Crystal & Symmetry & System & Functional & Remark & Result \\
\hline
YGa4N5 & C2/m & - & MACE-MPA-0 (machine-learned potential) & - & ΔH$_{f}$ -0.35 eV/atom \\
CoCuAl & P3m1 & - & SevenNet-0 (machine-learned potential) & without LO-TO splitting & highest phonon wavenumber at q = 0 (without LO–TO splitting) 375 cm^-1 \\
Y$_{2}$CdS$_{4}$ thiospinel & - & +3% biaxial (001) strain at constant perpendicular cell length & r²SCAN & without LO-TO splitting & highest phonon wavenumber at q = 0 (without LO–TO splitting) 307 cm^-1 \\
InAl$_{2}$BP$_{4}$ & P3m1, trigonal & +1.5% uniaxial deformation along [0001] & PET-OMAD-S (machine-learned potential) & - & lowest optical phonon frequency at Γ (imaginary shown as negative) 53.22 cm^-1 \\